Compound  Space group  System  Theory  Remark  Surface energy per unit area [J m-2]
ScZrN2  P63/mmc  (10-10) surface  r²SCAN  -  1.78
(10-17) SnLiTe2 surface  R-3m  -  r2SCAN+rVV10  -  0.41
(001) IrTi3N surface  Cmcm  -  GGA-PBEsol  -  2.44
(010) RuCa16Si7O32 surface  P1  -  r²SCAN  may be polar  1.05
(11-3) Ag3MgLi surface  P21/m  -  r²SCAN  -  0.90
(20-21) RuB surface  P-6m2  -  r²SCAN  -  3.08
(312) W2B surface  I4/mcm  -  r²SCAN  -  3.50
(111) Zr3Er4O12 surface  P-1  -  r²SCAN  -  1.02